Computed values

| formula | symmetry | system | functional | remark | result |
|---|---|---|---|---|---|
| triclinic ordered NbMoS2.5Se1.5 | P1 | P(Se) defect (site 1 of 3), sublattice concentration 1/6 | LDA | - | mean density of states in a window of roughly ±0.4 eV centred on E_F 0.570 states/eV per atom |
| VPtAl2 | P4/mmm | Au substituting for Pt, 1 in 8 | r2SCAN | doubtful: the average over energy may be far from the value at the Fermi level itself, and can even change the other way | mean density of states in a window of roughly ±0.4 eV centred on E_F 0.584 states/eV per atom |
| rhombohedral ordered Sc2AgIn0.5Al0.5 | R-3m | V(Sc)[0] defect (next to 4 Ag, 1 Al, 3 In and 6 Sc), 32-atom simulation cell | HSE06 | - | mean density of states in a window of roughly ±0.4 eV centred on E_F 0.501 states/eV per atom |
| tetragonal Ba2AuCu3As4 | P-4m2 | Au(Cu)[0] defect (4-fold site), 40-atom simulation cell | r2SCAN+SOC | - | mean density of states in a window of roughly ±0.4 eV centred on E_F 0.370 states/eV per atom |
| tetragonal Ba4AuGa | P4/mmm | - | AM05 | - | mean density of states in a window of roughly ±0.4 eV centred on E_F 0.991 states/eV per atom |
| Sc3Pd12Sb | P4/mmm | neutral Pd vacancy (site 1 of 5), 32-atom cell | PBEsol | - | mean density of states in a window of roughly ±0.4 eV centred on E_F 0.502 states/eV per atom |
| hexagonal Mn5Ni | P-62m | Al(Ni) defect, x_Al = 16.7% | r2SCAN | - | mean density of states in a window of roughly ±0.4 eV centred on E_F 1.168 states/eV per atom |
| hexagonal Ti4SiC2Sb | P-6m2 | V(Sb)[0] defect, 32-atom simulation cell | HSE06 | - | mean density of states in a window of roughly ±0.4 eV centred on E_F 0.388 states/eV per atom |
| tetragonal CaPt3B | P4mm | - | r2SCAN | doubtful | mean density of states in a window of roughly ±0.4 eV centred on E_F 0.345 states/eV per atom |
| tetragonal BaCaMgAu2 | I-4m2 | V(Ba)[0] defect, 25-atom simulation cell | PBEsol | - | mean density of states in a window of roughly ±0.4 eV centred on E_F 0.592 states/eV per atom |
| orthorhombic Fe3Ni3Pt8In2 | Fmm2 | - | LDA | - | mean density of states in a window of roughly ±0.4 eV centred on E_F 0.879 states/eV per atom; spin polarisation of the electronic states near the Fermi level -33.52 %; maximum spin magnetic moment on a single atom 2.957 μ_B |
| tetragonal Sc2HfGa5 | I4mm | V(Sc)[0] defect, 64-atom simulation cell | PBEsol | - | mean density of states in a window of roughly ±0.4 eV centred on E_F 0.482 states/eV per atom |
| monoclinic MnFeSi2 | P21 | V(Mn)[0] defect, 32-atom simulation cell | HSE06 | - | mean density of states in a window of roughly ±0.4 eV centred on E_F 0.268 states/eV per atom; spin polarisation of the electronic states near the Fermi level -14.12 %; total spin magnetic moment of the cell 29.69 μ_B; maximum spin magnetic moment on a single atom 2.966 μ_B |
| cubic Pt7Ni | Fm-3m | B(i)[0] defect, 32-atom simulation cell | HSE06 | doubtful: the cells may be in different spin or electronic states, so their differences needn't come from the stated change | mean density of states in a window of roughly ±0.4 eV centred on E_F 0.600 states/eV per atom; spin polarisation of the electronic states near the Fermi level -24.97 %; total spin magnetic moment of the cell 14.56 μ_B; maximum spin magnetic moment on a single atom 1.437 μ_B |
| orthorhombic Zr2CuSi4 | Cmcm | Hf(Zr) defect (10-fold site), x_Hf = 12.5% | LDA | - | mean density of states in a window of roughly ±0.4 eV centred on E_F 0.267 states/eV per atom |
| cubic Rh7In | Fm-3m | V(In)[0] defect, 32-atom simulation cell | r2SCAN+rVV10 | - | mean density of states in a window of roughly ±0.4 eV centred on E_F 1.094 states/eV per atom |